C (Fd-3m, No. 227), substitutional rhodium atom, charge 0, spin 1/2, about C3v symmetry, nucleus: Rh with 12 C at 1.83 to 2.57 Å, part of the defect, 1.83 Å from the atom with the most spin by PBEsol on HSE06 geometries (remark: transition-metal guests' couplings missed their lab check; the orbital term is left out, and may be large) → isotropic ¹⁰³Rh hyperfine coupling a -14.1 MHz, axial ¹⁰³Rh hyperfine coupling b (A∥ = a + 2b) -33.0 MHz